Computed values

crystal; space group; case; method; remark; result
Ba2V2Se5; I4/mmm; -; DFT (r2SCAN); -; cell volume per atom 34.0 A^3/atom
PtSiO4; P-1; -; DFT (r2SCAN); -; "density ρ 5.98 g/cm3; energy relative to competing phases 46 meV atom⁻¹; cohesive energy Ec 5.40 eV atom⁻¹"
AlMn3 (30-31); P6_3/mmc; -; DFT (r2SCAN); -; E_vac − EF 4.31 eV
KO17Si6V3; Cm; -; r2SCAN+U+rVV10; -; cell volume per atom 13.0 A^3/atom
InS4Ta; P2/c; -; HSE06+D3; -; calculated VBM–CBM gap 1.08 eV
Al2Si2Sn; Amm2; -; DFT (r2SCAN); -; "density ρ 3.81 g/cm3; energy relative to competing phases 74 meV atom⁻¹; cohesive energy Ec 3.88 eV atom⁻¹; N(EF) 0.26 per eV per atom"
Co4Ni4Zn; I4/mmm; -; DFT (r2SCAN); -; "maximum local magnetic moment 1.96 Bohr magnetons; magnetisation μ0M 1.16 T; magnitude of the spin polarisation P at the Fermi energy 62 %; energy of the lowest non-ferromagnetic order relative to the ferromagnetic state 23 meV per magnetic atom"
titanium(III) borate; C2/c; -; r2SCAN+U; not an altermagnet; "spin polarisation of the current along its most favourable direction 0.00 %; largest altermagnetic band splitting 0.00 eV; average AM spin splitting 0.000 eV"
Y2SbO5; P-1; -; r2SCAN+rVV10; -; calculated lowest direct bandgap 2.95 eV
Ba4C3Sn; C2/m; -; DFT (r2SCAN); -; calculated VBM–CBM gap 0.41 eV
AsC4Ta2TiV2; P6_3/mmc; -; DFT (r2SCAN); -; calculated VBM–CBM gap 0.00 eV
GeRh3Sc; Pnma; -; DFT (r2SCAN); -; heat of formation -0.72 eV atom⁻¹
GeIn2NiO6; R3; -; r2SCAN+U; -; cell volume per atom 11.0 A^3/atom
COTeTh2; P3m1; -; hybrid DFT (HSE06); -; calculated VBM–CBM gap 1.61 eV
AgNaSc2Se4 (01-18); R-3m; -; DFT (r2SCAN); -; valence band maximum below the vacuum level 5.57 eV
Cu8Fe4O21Sc4Sn2; P1; -; r2SCAN+U; the magnetic order is undecided; magnetic moment per atom 0.00 μB per atom
NiAs-type titanium monoarsenide; -; -; r2SCAN+rVV10; -; cell volume per atom 17.5 A^3/atom
tetragonal FeO4V2 (103); -; -; DFT (r2SCAN); -; surface energy σ 1.37 J m⁻²
As4GaInMn3; P3m1; -; r2SCAN+rVV10; the magnetic order is undecided; magnetic moment per atom 1.22 μB per atom
Co4Sn; I4/m; double counting: fixed, bands: r2scan, kelvin: 600; r2SCAN+DMFT at 600 K with a fixed double counting, paramagnetic; -; "DMFT-calculated electronic gap of the paramagnet 0.0 eV; maximum single-axis long-lived local moment of the paramagnetic phase from DMFT 0.52 Bohr magnetons; max. local √⟨m_z²⟩ (DMFT) 1.50 Bohr magnetons"
Ge2O7Si2Sr; R-3; -; DFT (r2SCAN); -; "modulus of rigidity 38 GPa; Young's modulus of elasticity 97 GPa"
B2C6Mg; F222; -; DFT (r2SCAN); -; bulk modulus B0 154 GPa
CaVN2; R-3m; -; PBEsol+DMFT at 600 K, paramagnetic; -; "DFT+DMFT mass enhancement factor 1.54; coefficient of the T-linear electronic heat capacity per formula unit in DMFT 14.1 mJ/(mol K²); max. local √⟨m_z²⟩ (DMFT) 1.67 Bohr magnetons; maximum single-axis long-lived local moment of the paramagnetic phase from DMFT 0.48 Bohr magnetons; DMFT-calculated electronic gap of the paramagnet 0.0 eV"
BHf2; Pmn2_1; -; DFT (r2SCAN); -; "density ρ 12.66 g/cm3; cohesive energy Ec 6.83 eV atom⁻¹; N(EF) 0.426 per eV per atom"